{"compound": "a-InGaZnO₄ model prepared by cooling at 3 K/ps", "system": "In atom (bonded to 6 O; 3.25 Å from the defect) at an O vacancy (charge +2; the missing O was bonded to 3 Ga; nearest metals Ga at 1.7 Å, Ga at 2.1 Å, Ga at 2.7 Å, Ga at 2.7 Å and In at 3.3 Å)", "method": "r2SCAN meta-GGA", "remark": "not checked against measurements; a learned potential made the glass; includes a lasting rearrangement of the glass; without the cell's charged background, about 0.2 eV higher per unit of positive charge; with the core hole its sign may differ", "initial-state In 1s core-level binding energy shift relative to the In average in the defect-free film [eV]": -0.14, "initial-state indium 1s core-electron binding energy minus that of the same atom without the defect [eV]": 0.12}